First-principles data

With HSE06, we obtain for Sc$_{4}$PdZnAl$_{2}$ (R$\bar{3}$m, no. 166) a density of states N(E) averaged over approximately E$_{F}$ ± 0.4 eV of 0.420 states/eV per atom.
Calculations on Fe substituting for Si in Hf5Si3 (P63/mcm) (8.33% Fe) with HSE06 yield a density of states N(E) averaged over approximately E$_{F}$ ± 0.4 eV of 0.370 states/eV per atom, a DOS spin polarization near E$_{F}$ of -2.00 %, a net spin magnetic moment per cell of 2.844 μB and a maximum local spin moment of 2.977 μB.
With LDA, we obtain for TaWIr$_{6}$ (P$\bar{6}$m2, no. 187) a density of states N(E) averaged over approximately E$_{F}$ ± 0.4 eV of 0.458 states/eV per atom.
With HSE06, we obtain for the neutral point defect N$_{i}$ in Mg$_{9}$In$_{2}$Sn (P4/mmm, no. 123) (simulation box of 24 atoms) a density of states N(E) averaged over approximately E$_{F}$ ± 0.4 eV of 0.350 states/eV per atom.